According to r2SCAN+rVV10, a free-standing (010) slab of antipolar orthorhombic (Pbca) ZrO₂ with 6 cation layers (pristine surface, indexed using lattice parameters 10.1, 5.3 and 5.1 Å) (remark: not checked against measurements) has a surface stress along the cell's 5.08 Å edge (positive if tensile) of -2.26 N/m, a surface stress perpendicular to the cell's 5.08 Å edge (positive if tensile) of -4.36 N/m and a magnitude of the shear surface stress along the cell's 5.08 Å edge of 0.00 N/m.